DFT results

With HSE06 (partly with r²SCAN force constants) + T-matrix and Boltzmann transport, we obtain for Cu on the Ge site in zinc-blende GeSi (ordered model, q = -1, n_def = 1×10²⁰ cm⁻³, without phonon-carrier scattering) (remark: the same calculation in r2SCAN missed its lab check on dopants that give free carriers; rough, as its electronic state depends on the k-points; the real, disordered material conducts heat much less well; the force constants are rough) a decrease in the lattice contribution to the thermal conductivity at room temperature of 77 % and an excess thermal resistivity at room temperature of 26 m K/kW. Calculations on dicarbonyl(cyclopentadienyl)(ethyl)ruthenium adsorbed on AlN(0001) with a mixed 3:1 NH2:NH3 termination, one group on every top Al atom (A = 1.00 nm², P = 10 Pa) with transition-state theory on ωB97M-V//r²SCAN+rVV10 (remark: not checked against measurements; the polar slab has an unscreened field) yield a log₁₀ of the equilibrium fractional surface coverage of the undissociated molecule at 250 °C, reactions excluded of -7.8. With LAK, we obtain for hydrogen interstitial in an ruthenium(0001)/amorphous HfO2/ruthenium(0001) stack (1.1 Å from the outermost atomic plane of the electrode at interface 1, 10.5×10¹³ cm⁻²) (remark: one site in one model) a ΔN_Bader of the electrode due to the defect (positive for electrons gained) of -0.29 and a Q_Bader(H) of -0.31 e. Calculations on tetragonal LaPd2Sb2 (P4/nmm) (relaxed using the r2SCAN functional) with hybrid DFT (HSE06) yield a specific Sharvin conductance, (001) plane of 0.275 ×10¹⁵ S/m², a specific Sharvin conductance, (100) plane of 0.390 ×10¹⁵ S/m², a specific Sharvin conductance, (110) plane of 0.375 ×10¹⁵ S/m², a specific Sharvin conductance, (101) plane of 0.385 ×10¹⁵ S/m² and a specific Sharvin conductance, (111) plane of 0.371 ×10¹⁵ S/m². With RPBE//r²SCAN+rVV10, we obtain for the etch reaction NiCl2(s) + 2 H2(g) → NiH2(g) + 2 HCl(g) of NiCl2 bulk (R-3m) (remark: only r2SCAN+rVV10 has a lab check's verdict; another spin state is close in energy) an energy change of the overall reaction per etched atom of 3.73 eV. With ωB97X-D3(BJ), we obtain for gaseous Nb(NH2)⁻ (quartet, anion of: amidoniobium) a vibrational zero-point energy of 0.626 eV. With PBE0-D3(BJ)//ωB97X-D3(BJ), we obtain for the gas-phase dissociation Ir(Me-amd)(C2H4) → Ir(C2H4) + Me-amd (Me-amd: N,N'-dimethylacetamidinato) (remark: not checked against measurements) a bond dissociation energy at 0 K of 3.59 eV. With r²SCAN + spin-orbit coupling, we obtain for hexagonal CaAgBi (P6_3/mmc) (relaxed using the r2SCAN functional) (remark: without dispersion, so weakly bound layers or chains may lie too far apart; its Fermi surface is small, so slight doping could change this greatly) a ρ₀λ product along a (constant mean free path approximation) of 127 ×10⁻¹⁶ Ω m², a (ρ₀λ)_c, constant mean free path of 432 ×10⁻¹⁶ Ω m² and a ρ0λ from the directionally averaged conductivity in the constant-mean-free-path approximation of 166 ×10⁻¹⁶ Ω m². Calculations on AlMe2Cl adsorbed on hydroxylated monoclinic HfO2(-111), with 2.3 terminal OH, 2.3 bridging OH and 2.3 H2O per nm² (molecular adsorbate, areal density 0.76 nm⁻²) with r²SCAN+rVV10 (remark: not checked against measurements; counts from the monomer, though the vapour can be largely dimers; a bond of the surface opens) yield an electronic adsorption energy ΔE_ads, exothermic negative of -2.26 eV. Calculations on removal of the CH3C(CH)C(CH2)CH3 ligand from adsorbed Ru(CH3C(CH)C(CH2)CH3) on Ru(10-15) to form Ru* + CH3C(CH)C(CH2)CH3* with RPBE//rev-vdW-DF2 (remark: this method puts whole depositions too far uphill) yield a ΔE_rxn (species adsorbed separately) of 0.35 eV. Calculations on one Na atom on free-standing pristine monolayer 1H-WSe2 (at the transition state for passing through) with r²SCAN+rVV10 yield a sheet deformation energy of 6.13 eV. Calculations on gaseous IrMeF3⁻ (triplet, anion of: trifluoro(methyl)iridium) with ωB97X-D3(BJ) yield a vibrational zero-point energy of 1.134 eV, a lowest normal-mode frequency (harmonic) of 118 cm-1 and an ω_max (harmonic) of 3105 cm-1. Calculations on an O atom (of a hydroxyl; neighbours Zn at 2.06 Å (which has 3 O), In at 2.27 Å (6 O), In at 2.34 Å (6 O); H at 0.968 Å; 0.97 Å from the defect) at interstitial H (charge -1; as a hydroxyl; nearest metals Zn at 2.3 Å, In at 2.6 Å, Ga at 2.7 Å, In at 2.8 Å and Ga at 2.8 Å) in amorphous In-Ga-Zn oxide (In:Ga:Zn = 1:1:4) with HSE06 on r²SCAN geometries (remark: such values missed their lab check; a learned potential made the glass; it may ionize in a larger cell; metals trap two of the electrons, and in HSE06 such forms are almost never as stable as charge +1) yield a ¹⁷O C_Q of -6.34 MHz and a ηQ of 0.63. With LAK, we obtain for CsCl-type LaIn (relaxed using the r2SCAN functional) (remark: the lattice has imaginary phonons at 295 K in one or more functionals) a ρ₀ × λ, isotropic constant electron mean free path of 34.6 ×10⁻¹⁶ Ω m². Calculations on the gas-phase dissociative electron attachment e⁻ + SiCl(NMe2)3 → Si(NMe2)3⁻ + Cl with ωB97M-V//ωB97X-D3(BJ) (remark: not checked against measurements) yield a 0 K thermochemical threshold energy of 4.09 eV. Calculations on the gas-phase reaction VCl3(NEt2) → VCl3 + NEt2 with PBE0-D3(BJ) yield a reactant V-N distance to the leaving group of 1.782 Å, a cumulative Wiberg-Mayer bond order of the leaving ligand to the remaining fragment of 1.25, a relaxed bond stiffness (inverse compliance) of the bond being cleaved of 382 N/m, a net charge on the dissociating ligand in the undissociated reactant from Bader analysis of -0.18 e and a vertical bond dissociation energy, electronic energy only of 309 kJ mol⁻¹. Calculations on (Mg, Zr)-codoped w-AlN with Mg on 16.7% and Zr on 16.7% of cation sites ((0001) film, -3% biaxial strain, one Al32Mg8Zr8N48 SQS) with r²SCAN+rVV10 (remark: this method missed its lab check) yield a square of the thickness-mode electromechanical coupling factor kt of 7.2 %. With PBEsol on r²SCAN geometries, we obtain for the mean line of the regular N atoms inside the electrode in a stack of TiN(001)/a-ZrO2/TiN(001) stack (remark: one small model of the interface; the stack has a lower, rebuilt form) a standard deviation of per-atom N 1s shifts in the initial-state approximation of 0.03 eV. With TASK on r²SCAN geometries, we obtain for InAs (F-43m) with Si replacing 1.56% of the In atoms (2.8×10²⁰ cm⁻³) (periodic dopant array, charge state q = 0, cell fixed to the undoped r2SCAN+rVV10 lattice, no SOC) (remark: not checked against measurements) a number of conduction-band electrons per donor of 1. With rev-vdW-DF2, we obtain for SiH2I* → SiH2* + I* on the Ni/Si-terminated NiSi(010) surface (lattice parameters b < a < c) a silicon-iodine distance in the activated complex (bond being broken) of 2.98 Å, a magnitude of the imaginary vibrational wavenumber at the saddle point, slab kept rigid of 103 cm-1, a net adsorbate charge at the transition state from Bader analysis of -0.40 e and a ZPE correction to Ea,fwd of -0.02 eV. Calculations on one platinum atom on free-standing monolayer 1H-MoSe2 with a vacancy of one molybdenum and all its six selenium neighbours (at its adsorption site) with r²SCAN+rVV10 yield a QB(Pt) of -0.80 e, a Hirshfeld spin population of Pt, N↑ − N↓ of 0.00 μB, a total magnetization of 0 μB and a minimum Pt–Mo separation of 2.53 Å. With CCSD(T)//ωB97X-D3(BJ), we obtain for the reaction MnH(CO)3(g) + e⁻ → MnH(CO)2⁻(g) + CO(g) (remark: not checked against measurements; some of this molecule's thresholds have a large triples correction; a ground state's spin is unsure; spin-contaminated) a 0 K thermochemical threshold energy of -0.34 eV. With DFT (r2SCAN), we obtain for interstitial O in amorphous InGaZnO4 of low density (4.75 g/cm³) (charge -1, with O bonded to Zn at 1.94 Å, Zn at 2.07 Å) (remark: a learned potential made the glass) a Bader charge of that O of -0.80 e. With DLPNO-CCSD(T)/CBS//B3LYP-D4 plus ωB97M-V/SMD solvation, we obtain for aqueous Ge-Si scission with F⁻ as the etching species (Ge(OH)3-SiH3 cluster for SiGe) (3 extra explicit H2O, [etchant] = 1 M, associative pathway) (remark: this method missed its lab check) a Gibbs free energy of the reactant complex relative to the separated reactants at 25 °C of 27.0 kJ mol⁻¹, a ΔG of TS1 for Ge-F bond formation at 25 °C with respect to the separate reactants of 45.5 kJ mol⁻¹, a relative Gibbs energy of intermediate 1 (adduct, 25 °C, separated reactants = 0) of 43.1 kJ mol⁻¹, a Gibbs free energy change ΔG on going from the separated reactants to the second TS (Ge–Si scission) at 25 °C of 152.6 kJ mol⁻¹, a ΔG(separated reactants → Int2) at 25 °C, with the bond cleaved and a new substituent on the central atom of 140.6 kJ mol⁻¹ and a free energy of the third activated complex (H transfer) relative to the sum of the individual reactant free energies at 25 °C of 142.8 kJ mol⁻¹. With ωB97M-V/C-PCM//B3LYP-D4, we obtain for aqueous Si-O scission with F⁻ as the etching species (SiF3-OSi(OH)2F cluster for SiO2) (3 extra explicit H2O, [etchant] = 1 M, associative pathway) (remark: this method missed its lab check) a Gibbs free energy of the reactant complex relative to the separated reactants at 25 °C of -2.3 kJ mol⁻¹, a relative Gibbs energy of intermediate 1 (adduct, 25 °C, separated reactants = 0) of -55.2 kJ mol⁻¹, a Gibbs energy at 25 °C of the second transition state, where the silicon–oxygen bond forms, referenced to infinitely separated reactants of -32.4 kJ mol⁻¹, a free energy of intermediate 2 (an adduct) with respect to the isolated reactants at 25 °C of -46.2 kJ mol⁻¹, a Gibbs free energy of the third transition state (Si–O cleavage with 2 H transfers) relative to the separated reactants at 25 °C of -4.4 kJ mol⁻¹ and a relative free energy of the product complex (PC) at 25 °C, with the sum of the isolated reactants set to zero of -42.2 kJ mol⁻¹. With CCSD(T)//ωB97X-D3(BJ), we obtain for the gas-phase dissociation SnH2(OMe2) → SnH(OMe2) + H (remark: not checked against measurements) a bond dissociation energy at 0 K of 2.76 eV. With B3LYP-D4/C-PCM, we obtain for Ge-Cl cleavage by H2O(l) in Ge(OH)3-Cl (pure water, 3 explicit water molecules added, via the associative pathway) (remark: this method missed its lab check) a Gibbs free energy at 25 °C of the upper point relative to the lower point (points taken from the ωB97M-V barrier) of 26.7 kJ mol⁻¹. With harmonic transition-state theory on rev-vdW-DF2, we obtain for the surface reaction CH3C(O)N_ads → CH2C(O)N_ads + H_ads on single-crystal Cu(111) (remark: this method missed its lab check on barriers) a log10 of the forward rate constant in s⁻¹ at 200 °C of -6.1, a log10 of the forward rate constant in s⁻¹ at 300 °C of -3.0, a log10 of the forward rate constant in s⁻¹ at 400 °C of -0.7 and a log10 kb (s⁻¹ per site, unit coverages) at 300 °C of 8.3. With PBE0-D3(BJ)//ωB97X-D3(BJ), we obtain for the gas-phase dissociative ionization e⁻ + WOCl4(OMe2) → WCl4(OMe2) + O⁺ + 2 e⁻ (remark: not checked against measurements) a 0 K thermochemical threshold energy of 19.64 eV. With r²SCAN+rVV10, we obtain for (Zn, Si) co-doped layered hexagonal GaN with 12.5% Zn and 12.5% Si on the cation sites, layers held flat (0 GPa, Ga36Zn6Si6N48 quasirandom supercell, single configuration) (remark: not checked against measurements) a ΔE relative to wurtzite of 464.8 meV per formula unit. Calculations on Ge on Si's site next to interstitial Si in diamond cubic Si (Fd-3m) (charge -1, spin 1/2, about Cs symmetry, nucleus: Si with 4 Si at 2.34 to 2.36 Å, 5.05 Å from the atom with the most spin, mean of 2 alike) with DD-PBE0 on HSE06 geometries (remark: probably depends on the cell's size; sensitive to the k-mesh) yield an atomic spin population (Voronoi partitioning) of 0.009 electrons. With DFT (r2SCAN), we obtain for an O atom (bonded to 3 In; 3.24 Å from the defect) at an O vacancy (charge +2; the missing O was bonded to 2 In and 1 Ga; nearest metals In at 2.3 Å, Ga at 2.4 Å, In at 2.4 Å, In at 2.7 Å and Ga at 3.5 Å) in a-In–Ga–Zn–O with cation ratio In:Ga:Zn = 2:1:1 (remark: not checked against measurements; a learned potential made the glass; includes a lasting rearrangement of the glass; without the cell's charged background, about 0.2 eV higher per unit of positive charge; with the core hole its sign may differ) an O 1s binding energy shift in the initial-state approximation, relative to the O mean in the pristine film of -0.59 eV and an initial-state O 1s core-level shift (CLS) from the same atom's binding energy in the pristine structure of -0.09 eV.